Simulation summary

According to r²SCAN+rVV10 with HSE06 band edges, an Ag(111) (Fm-3m) contact to Rb2O(111) (Fm-3m) (remark: this method failed a lab check: a barrier's change between two metals on one substrate) has an electron barrier of 2.03 eV and a hole barrier of 0.721 eV.
At the r²SCAN+rVV10 with HSE06 band edges level, an AuIn2(111) contact to monolayer GaSe (remark: this method failed a lab check: a barrier's change between two contacts, against spectra) shows an electron barrier of 0.762 eV and a hole barrier of 2.23 eV.
At the r²SCAN+rVV10 with HSE06 band edges level, a V2GaC(0001) (P63/mmc) contact to Ba2ZrO4(001) (I4/mmm) (remark: this method failed a lab check: a barrier's change between two metals on one substrate) shows an electron barrier of 0.161 eV and a hole barrier of 4.45 eV.
At the r²SCAN+rVV10 with HSE06 band edges level, a Ca(100) (Fm-3m) contact to La2O2S(01-11) (P-3m1) (remark: this method failed a lab check: a barrier's change between two metals on one substrate) shows an electron barrier of 0.546 eV and a hole barrier of 3.54 eV.